Computed values

Formula  Space group  System  Method  Remark  Formation energy [eV per atom]
ScZrCoSi2  C2/m  -  MACE-MPA-0 (machine-learned potential)  -  -0.89
Ru$_4$NiAl$_2$Ge$_3$  Cm  -  PET-OMat-S (machine-learned potential)  -  -0.40
Ag3Cl5  C2/m  -  DFT-PBEsol  -  -0.44
Y$_6$CSe$_3$S$_2$  C2/m  -  DFT-r2SCAN  -  -1.98
SnHgSe$_2$  R3m  isolated sheet, 1-layer  SevenNet-l3i5+D3(BJ) (machine-learned potential)  -  -0.07
Au$_2$Cu$_8$Ge  C2/m  -  r2SCAN+SOC  -  0.04
MgAl$_2$SeS$_3$  Cm  -  TM  -  -1.15
HgGaSbTe  R3m  -  DFT (LDA)  doubtful: it includes the strain energy of another functional's geometry  -0.10
Ru$_3$IrS$_8$  R$\bar{3}$  -  revTPSS  doubtful: it includes the strain energy of another functional's geometry  -0.46
InSnTe  R-3m  -  LDA+SOC  doubtful: it includes the strain energy of another functional's geometry  -0.16
SnHgK2Te4  I-42m  -  DFT-HSE06  -  -0.67
YCuS$_2$  P3m1  -  vdW-DF-cx  doubtful: it includes the strain energy of another functional's geometry  -1.54